Au (Fm-3m), Pt on Au's site at the coherent twin boundary on (111), relative to its site in the bulk / r2SCAN (VASP) (remark: not checked against measurements) / site energy at 0.0 Å from the fault center (hexagonal stacking): 0.037 eV / E_seg (cubic stacking, 2.4 Å from the fault midplane): 0.023 eV / E_seg (cubic stacking, 4.8 Å from the fault midplane): 0.004 eV
cubic BAs (F-43m, #216), interstitial lithium at a coherent (111) twin boundary, rotation-related twin domains, q = +1, E − E_bulk, with E_bulk at its most stable bulk site on the polar boundary's lower-energy side / r2SCAN (VASP) (remark: not checked against measurements; uncertain by about 0.005 eV from the potential step across the fault) / site energy at 8.0 Å from the fault center toward the anion face, next to 4 As and 6 B: 0.870 eV
Mo (Im-3m), solute Zn on the (110) surface, unreconstructed, with the step along [1-11], on the vicinal (5 4 -1) surface with terraces 11.5 Å wide, one Zn per 8.1 Å of step, relative to Zn in place of a top-layer Mo atom in the terrace's middle / r2SCAN+rVV10 on rescaled PBEsol geometries (remark: not checked against measurements) / site energy for substitution of a step-edge Mo atom: -0.28 eV / E_site (solute replacing top-layer Mo at the step foot): 0.75 eV / energy of the adatom site at the step, with the extra Mo atom at its bulk chemical potential: -0.19 eV / site energy of the solute adsorbed on the terrace, with a bulk reservoir for the extra molybdenum atom: 0.50 eV